Simulation summary

Formula & System & Functional & Remark & Result \\
\hline
H elimination from adsorbed Rh(hfac)(CO)$_{2}$, Rh(hfac)(CO)$_{2}$* → Rh(CF$_{3}$C(O)CC(CF$_{3}$)O)(CO)$_{2}$* + H*, on Rh(211) at an B precoverage of 11.2 nm⁻² & 1.78 nm² cell, hfac: hexafluoroacetylacetonate & RPBE//rev-vdW-DF2 & the surface itself rearranges & activation energy from the adsorbed reactant 1.48 eV; E$_{TS}$ relative to the gas-phase reactant 0.93 eV \\
reaction HfHCpCl* → HfH(Cp)* + Cl* on Hf/N-terminated HfN(100) & - & optB88-vdW//rev-vdW-DF2 & the same calculation in rev-vdW-DF2 missed its lab check & activation energy from the adsorbed reactant 0.85 eV \\
scission of surface-bound CCH$_{2}$CHCCCHCHC into surface-bound CCH$_{2}$CHCC and CHCHC on Ir(100) & - & r2SCAN+rVV10//rev-vdW-DF2 & the same calculation in rev-vdW-DF2 missed its lab check & activation energy from the adsorbed reactant 1.87 eV \\
dissociation step AlH(N(CH$_{3}$)$_{3}$)(ad) → AlH(ad) + N(CH$_{3}$)$_{3}$(ad) on the Al-terminated Ni$_{2}$Al$_{3}$(10$\bar{1}$1) slab & - & optB88-vdW//rev-vdW-DF2 & the same calculation in rev-vdW-DF2 missed its lab check & activation energy from the adsorbed reactant 0.65 eV \\